Calculated properties

Within GGA-PBEsol, HgCdSeTe [P3m1] (uniaxial strain ε = +1.2% along [1-100]) is found to have a strain energy of 0.416 meV atom⁻¹ and a tension-positive uniaxial stress of 0.426 GPa.

Within MACE-MPA-0 (machine-learned potential), SnGeSi6 [I-4] ((100) biaxial strain, ε = +2.4%) is found to have a strain energy of 9.631 meV atom⁻¹ and a half-trace of the in-plane stress tensor (compression negative) of 2.765 GPa.

TiNb11 [Cmmm] (uniaxial strain ε = -3% along [100]) was studied in HISS (remark: doubtful: the k-mesh, or the interpolation on it, may be too coarse), where its strain energy equals 4.215 meV atom⁻¹ and its tension-positive uniaxial stress equals -0.111 GPa.

Sr3Al3Si2SbO14 [P321] ((0001) biaxial strain, ε = -0.75%) was studied in r²SCAN, where its strain energy equals 1.016 meV atom⁻¹ and its half-trace of the in-plane stress tensor (compression negative) equals -1.430 GPa.

Within PET-OMat-S (machine-learned potential), TaTiIr10 [Pmmm] ((001) biaxial strain, ε = -2%) is found to have a strain energy of 19.84 meV atom⁻¹ and a half-trace of the in-plane stress tensor (compression negative) of -11.19 GPa.

YbPd2Pt [P4/mmm] ((001) biaxial strain, ε = -0.8%) was studied in SevenNet-0 (machine-learned potential), where its strain energy equals 0.823 meV atom⁻¹ and its half-trace of the in-plane stress tensor (compression negative) equals -0.980 GPa.

Within CHGNet 0.3.0 (machine-learned potential), Nb3Zr2W3 [Immm] (+1.2% shear strain between [100] and [001]) is found to have a strain energy of 0.352 meV atom⁻¹ and a shear stress σ_s of 0.503 GPa.

SnGe4Se3Te2 [I4mm] ((110) biaxial strain, ε = +2%) was studied in MACE-MPA-0 (machine-learned potential), where its strain energy equals 6.505 meV atom⁻¹ and its half-trace of the in-plane stress tensor (compression negative) equals 1.886 GPa.

Hg2Cd3Se4Te [Imm2] ((100) biaxial strain, ε = -2%) was studied in MACE-MPA-0 (machine-learned potential), where its strain energy equals 4.850 meV atom⁻¹ and its half-trace of the in-plane stress tensor (compression negative) equals -1.216 GPa.

RbSeO2F [P2_1/m] ((001) biaxial strain, ε = -0.8%) was studied in r²SCAN, where its strain energy equals 0.688 meV atom⁻¹ and its half-trace of the in-plane stress tensor (compression negative) equals -0.443 GPa.

Within GGA-PBEsol, Sr2LuBiO6 [C2/m] ((010) biaxial strain, ε = +0.8%) is found to have a strain energy of 1.355 meV atom⁻¹ and a half-trace of the in-plane stress tensor (compression negative) of 2.096 GPa.

W3Au [Pm-3n] (uniaxial strain ε = +0.8% along [111]) was studied in HISS, where its strain energy equals -0.015 meV atom⁻¹ and its tension-positive uniaxial stress equals -0.116 GPa.